{"compound": "m-HfO₂", "system": "silver substitutional on hafnium (Ag_{Hf}), in the q = -1 charge state", "method": "DFT-r2SCAN", "remark": "such values missed their lab check", "ΔEB(O 1s) relative to the perfect crystal (initial state, mean of 2 atoms 2.0 Å from the defect centre, 3rd highest value among 3 kinds of site there) [eV]": 0.37, "oxygen 1s initial-state chemical shift in binding energy, referenced to the perfect lattice, for the atom with the 2nd highest value among 3 distinct kinds lying 2.0 Å from the centre of the defect [eV]": 0.51, "oxygen 1s initial-state core-level shift (CLS) in binding energy with respect to the pristine crystal, for the one atom with the highest value among 3 inequivalent types 2.0 Å from the center of the defect [eV]": 0.63, "O 1s EB(defective) − EB(pristine) in the initial-state picture for an atom 2.8 Å from the defect centre [eV]": -0.87, "O 1s EB(defective) − EB(pristine) in the initial-state picture for an atom 2.9 Å from the defect centre [eV]": -0.75, "O 1s EB(defective) − EB(pristine) in the initial-state picture for an atom 3.0 Å from the defect centre [eV]": -0.94}
{"compound": "α-quartz SiO2", "space_group": "P3221", "system": "Hf on Si's site, charge 0", "method": "DFT-r2SCAN", "remark": "such values missed their lab check", "mean initial-state O 1s binding energy shift of 4 atoms at 1.9 Å from the defect centre, relative to the pristine crystal [eV]": -0.37, "O 1s EB(defective) − EB(pristine) in the initial-state picture for an atom 3.4 Å from the defect centre [eV]": 0.17, "O 1s binding energy shift from the defect-free crystal in the initial-state approximation, for one atom 3.5 Å from the defect centre (lower value of 2 site types at this distance) [eV]": 0.08, "initial-state O 1s core-level shift (CLS, binding-energy scale) from pristine bulk for one atom in the shell 3.5 Å from the defect center, higher in value of the shell's 2 site classes [eV]": 0.16, "initial-state ΔEB(O 1s) w.r.t. perfect crystal (avg. of 2 atoms at r = 3.6 Å from defect center, lower-valued of 2 site types at this r) [eV]": -0.01, "initial-state O 1s core-level shift (CLS, binding-energy scale) from pristine bulk for one atom in the shell 3.6 Å from the defect center, higher in value of the shell's 2 site classes [eV]": 0.06}